r2SCAN+D3(BJ) predicts that a two-dimensional structure of orthorhombic Te₂W (2-layer-thick film) has a cleaving energy of 0.43 J m-2. PBE+D3(BJ) predicts that a sheet of BiSbTe3 (space group Cm) (2 layers) has a cleaving energy of 0.46 J m-2. r2SCAN+rVV10 gives a two-dimensional structure of BrClN₂Ti₂ (space group #25) (1-layer-thick film) a cleaving energy of 0.25 J m-2. DFT (LDA) predicts that a two-dimensional structure of Br₃In (space group #12) (2-layer-thick film) (remark: doubtful: it includes the strain energy of another functional's geometry) has a cleaving energy of 0.21 J m-2. rev-vdW-DF2 predicts that a two-dimensional structure of C (space group #166) (2-layer-thick film) has a cleaving energy of 0.39 J m-2. DFT (LDA) predicts that a two-dimensional structure of BP (space group #194) (2-layer-thick film) has a cleaving energy of 0.18 J m-2. PBE+D3(BJ) predicts that a two-dimensional structure of ordered In₀.₅Ga₀.₅Se (space group #160) (2-layer-thick film) has a cleaving energy of 0.32 J m-2. PBE+D3(BJ) predicts that a two-dimensional structure of SbScSeTe₂ (space group #160) (3-layer-thick film) has a cleaving energy of 0.82 J m-2. PBEsol+D3(BJ) gives a two-dimensional structure of ordered GaSe₀.₅S₀.₅ (space group #164) (2-layer-thick film) a cleaving energy of 0.50 J m-2. PBE+D3(BJ) predicts that a sheet of Janus SnSSe (space group P3m1) (3 layers) has a cleaving energy of 0.36 J m-2. rev-vdW-DF2 gives a sheet of MgPbO2 (space group P4mm) (1 layer) a cleaving energy of 0.18 J m-2. PBE+D3(BJ) predicts that a two-dimensional structure of PtS₂ (space group #164) (3-layer-thick film) has a cleaving energy of 0.61 J m-2. PET-OMAD-S+D3(BJ) (machine-learned potential) predicts that a sheet of InGaSeTe (space group R3m) (1 layer) has a cleaving energy of 0.48 J m-2. PBE+D3(BJ) gives a sheet of VS2 (space group P-3m1) (2 layers) a cleaving energy of 0.65 J m-2. PET-OMat-S+D3(BJ) (machine-learned potential) predicts that a sheet of AlCl3 (space group C2/m) (2 layers) has a cleaving energy of 0.19 J m-2. PBEsol+D3 predicts that a sheet of Al2SeS (space group R3m) (4 layers) has a cleaving energy of 0.30 J m-2. PBE+D3(BJ) predicts that a two-dimensional structure of HfSSe (space group #12) (2-layer-thick film) has a cleaving energy of 0.42 J m-2. rev-vdW-DF2 gives a two-dimensional structure of ordered W₀.₅Mo₀.₅O₃ (space group #6) (2-layer-thick film) a cleaving energy of 0.32 J m-2. DFT (LDA) predicts that a two-dimensional structure of 3R-MoSe₂ (1-layer-thick film) has a cleaving energy of 0.21 J m-2. PBE+D3(BJ) gives a two-dimensional structure of Bi₂Te₃ (space group #166) (2-layer-thick film) a cleaving energy of 0.46 J m-2. PBE+D3(BJ) predicts that a two-dimensional structure of HfSe₃TeZr (space group #6) (3-layer-thick film) has a cleaving energy of 0.46 J m-2. PET-OMat-S+D3(BJ) (machine-learned potential) gives a sheet of HfSn2S6 (space group C2/m) (2 layers) a cleaving energy of 0.35 J m-2. SevenNet-l3i5+D3(BJ) (machine-learned potential) gives a two-dimensional structure of MoSe₃TeW (space group #12) (2-layer-thick film) a cleaving energy of 0.64 J m-2. PBE+D3(BJ) predicts that a two-dimensional structure of BiCl₄Li (space group #12) (1-layer-thick film) has a cleaving energy of 0.18 J m-2.